First-principles data

Q: What does r²SCAN+U give for tetragonal MnCrSnO6 (P4_2nm, #102)?
A: The rms displacement along one axis at 0 K (Mn) is 0.034 Å, the rms displacement along one axis at 0 K (Cr) is 0.035 Å, the rms displacement along one axis at 0 K (Sn) is 0.030 Å and the rms displacement along one axis at 0 K (O) is 0.052 Å.

Task: estimate the HSE06 + spin-orbit coupling result for n-type conduction in tetragonal CuCd2InS4 (I-42m, #121).
Answer: Seebeck coefficient at 900 K (doping 1e+18 per cm³) -408 μV/K, Seebeck coefficient at 900 K (doping 1e+19 per cm³) -219 μV/K and Seebeck coefficient at 900 K (doping 1e+20 per cm³) -80 μV/K

Task: estimate the r²SCAN+U result for Na4NiTeO6 (P-1) (at 300 K).
Answer: cubic forces at classical thermal displacements percent of harmonic 16, four phonon percent of heat carrying phonons scattering 9 and tunnelling percent of conductivity 15

Q: What does r²SCAN+rVV10 give for triclinic Pd(AsF6)2 (P-1, #2)?
A: The mean phonon frequency (Pd) is 156 cm-1, the mean phonon frequency (As) is 344 cm-1 and the mean phonon frequency (F) is 359 cm-1.